Simulation summary

| compound | symmetry | functional | electron effective mass [m_e] |
|---|---|---|---|
| K2NaTa3O9 | P-3m1 | optB86b-vdW | 0.40 |
| Sc2GaAl3N6 | P3m1 | N12 | 0.49 |